First-principles data

We ran r2SCAN on trigonal CsSi21As3 (P-31m, #162) and found that its G-modulus is 33 GPa and its modulus of elasticity is 85 GPa.
When orthorhombic PdRb2S (Cmcm, #63) is calculated with HSE06 with spin-orbit coupling, the calculated band gap Eg is 1.20 eV.